Calculated properties

- (0001)-oriented α-Al2O3 with a hydroxylated surface (15.3 bridging OH sites/nm²), band of the bend of OH bonded to two Al (one mode per cell) at the reacting site after the step O-MoCl4* + H2O → O-MoCl3(OH)* + HCl (earlier: MoCl5 binds at O-H and loses Cl as HCl), in-plane cell area of 1.4 nm²: DFT (PBEsol) (remark: not checked against measurements; the product may have lower forms) infrared intensity (per cell, field normal to the surface) 5.6 km/mol
- Q³ α-cristobalite SiO2(101) surface (4.9 SiOH nm⁻²), band of the bend of OH bonded to Ge (the lower in wavenumber of 2 such; one mode per cell) at the reacting site after the step Ge-O-H* + Hf(NMe2)4 → Ge-O-Hf(NMe2)3* + HNMe2 (earlier: GeCl4 binds at O-H and loses Cl as HCl, then H2O replaces the grafted group's Cl with OH, releasing HCl (three times)), in-plane cell area of 1.6 nm²: rev-vdW-DF2 (remark: not checked against measurements; the product may have lower forms) infrared intensity (per cell, field normal to the surface) 1.5 km/mol
- hydroxylated monoclinic HfO2(-111), with 2.3 terminal OH and 2.3 bridging OH per nm², band of the O-H stretch of weakly hydrogen-bonded OH bonded to two Hf (one mode per cell) at the reacting site after the step O-H* + SiH3(NSi2H6) → O-SiH3* + disilazane, 1.3 nm² cell: DFT (PBEsol) (remark: not checked against measurements; the product may have lower forms) infrared intensity (per cell, field normal to the surface) 14 km/mol
- Si(100)-(2×1), with one OH and one H on each dimer, and every OH on the same side of the row, band of the scissor of CH2 bonded to C and N (mixed with the antisymmetric deformation of CH3 bonded to C; antisymmetric deformation of CH3 bonded to N; 2 modes per cell) at the reacting site after the step O-H* + Hf(NEtMe)4 → O-Hf(NEtMe)3* + HNEtMe, 1.2 nm² cell: r²SCAN+rVV10 (remark: not checked against measurements; the product may have lower forms) infrared intensity (per cell, field normal to the surface) 0.7 km/mol
- bare Ru(0001) surface, band of the antisymmetric deformation of CH3 bonded to In (4 modes per cell) at the reacting site after the step InMe3 → InMe2* + Me*, in-plane cell area of 1.0 nm²: rev-vdW-DF2 (remark: not checked against measurements; the product may have lower forms) infrared intensity (per cell, field normal to the surface) 0.0 km/mol
- (0001) surface of β-Si3N4 bearing 6.0 NH2 and 6.0 NH per square nanometer, band of the antisymmetric Si-N stretch of NH bonded to two Si (one mode per cell) at the reacting site after the step N-H* + SiMe3(NMe2) → N-SiMe2(NMe2)* + CH4, in-plane cell area of 1.5 nm²: DFT (PBEsol) (remark: not checked against measurements; the product may have lower forms) infrared intensity (per cell, field normal to the surface) 110 km/mol
- amorphous InGaZnO4 slab bearing 6.9 OH per square nanometer of surface, band of the W-O stretch of OH bonded to Ga and W (mixed with the bend of OH bonded to Ga and In; one mode per cell) at the reacting site before the step O-H* + O-WF5* → (O)2WF4* + HF (earlier: WF6 binds at O-H and loses F as HF), in-plane cell area of 1.2 nm²: DFT (PBEsol) (remark: not checked against measurements; one small patch, and a learned potential made the glass) infrared intensity (per cell, field normal to the surface) 7.2 km/mol
- W(110) with 0.5 ML O in threefold hollows, (2×1), band of the symmetric W-N stretch of N bonded to two C and two W (mixed with the torsion of CH3 bonded to N; one mode per cell) at the reacting site after the step SiMe3(NMe2) → SiMe3* + NMe2*, in-plane cell area of 1.1 nm²: DFT (PBEsol) (remark: not checked against measurements; the product may have lower forms) infrared intensity (per cell, field normal to the surface) 0.3 km/mol
- hydroxyl-covered (0001) facet of hexagonal-phase La2O3 (10.0 OH/nm²), band of the O-H stretch of weakly hydrogen-bonded OH bonded to three La (the lower in wavenumber of 2 such; one mode per cell) at the reacting site before the step O-H* + O-HfCl3* → (O)2HfCl2* + HCl (earlier: HfCl4 binds at O-H and loses Cl as HCl), in-plane cell area of 1.2 nm²: rev-vdW-DF2 (remark: not checked against measurements; one of several forms of this termination) infrared intensity (per cell, field normal to the surface) 27 km/mol
- bare Ir(111) surface, band of the skeletal bend at CH bonded to two C and Ir (mixed with the bend of CH bonded to two C and Ir; skeletal bend at Ir bonded to two C and 9 Ir; the highest in wavenumber of 4 such; 2 modes per cell) at the reacting site after the step RuCp2 → Ru(C5H5)* + C5H5*, in-plane cell area of 1.0 nm²: DFT (PBEsol) (remark: not checked against measurements; the product may have lower forms) infrared intensity (per cell, field normal to the surface) 0.1 km/mol